DFT results

[r2SCAN+rVV10] Ga₇Rb₂Te (R3̄m, #166): ρ = 4.53 g/cm^3, formation energy ΔE_cp relative to the most competing phases = 18 meV atom⁻¹, E_coh = 2.89 eV atom⁻¹, DOS at E_F = 0.20 per eV per atom
[r²SCAN] V₉RhCr₂Mg₆O₂₄ (C2/m, #12), (011) surface (remark: on (011), with the saddle 0.35 eV below the gas): r2SCAN E_act for surface dissociation of CH₄ (gas-phase initial state) = 0.00 eV
[r²SCAN] Al₂NbHf (I4/mmm, #139): atomic volume = 17.6 Å^3/atom
[G0W0 from r2SCAN] ScRb₃As₂ (Ibam, #72), start: r²SCAN: lowest direct r2SCAN+G0W0 bandgap = 1.60 eV, smallest vertical gap minus band gap by single-shot GW on r2SCAN orbitals = 0.00 eV
[r2SCAN+rVV10] In₈Bi₇GdS₂₄ (Cm, #8) (remark: the magnetic order is undecided): maximum magnetic moment on an individual atom = 6.96 μB, magnetization = 0.08 T, energy change from FM to the most stable non-FM ordering = -2 meV per magnetic atom
[r2SCAN+rVV10] InCdAsTe (Pmn2₁, #31): K_0 = 50 GPa
[r²SCAN] wurtzite GaAs (P63mc): ρ = 5.28 g/cm^3, E_coh = 3.30 eV atom⁻¹; vs experiment: GaAs (F-43m): cohesive energy 651 kJ/mol (298 K, from formation enthalpies); GaAs (cubic, F-43m): density 5307 kg/m³ (single crystal)
[HSE] Ti₃Cu₂La₂O₁₀ (Cmce, #64): calculated direct gap E_g^dir = 2.00 eV, calculated electronic band gap E_g with SOC included = 2.00 eV, ρ = 5.56 g/cm^3, formation energy ΔE_cp relative to the most competing phases = 16 meV atom⁻¹
[HSE] VCuK₂Te₄ (Fddd, #70): calculated band gap = 0.85 eV
[r2SCAN+U+rVV10] Mo₂TaO₈ (Cm, #8), (001) surface (remark: may be polar): E_surf = 0.54 J/m2
[r²SCAN] Cu₂Ni₂CsAs₂ (R3̄m, #166): specific surface energy of the easiest face in its most favourable termination = 0.39 J/m2, work function Φ for the most stable facet and termination = 1.49 eV
[r²SCAN] MgCaS₂ (I4₁/amd, #141): formation energy ΔE_cp relative to the most competing phases = 47 meV atom⁻¹